Calculated properties

Ta2NbAu6Ga3 in Cmmm, #65 by MACE-MPA-0 (machine-learned potential) (remark: doubtful: the cell is unstable against strain in DFT) -> compression modulus 123 GPa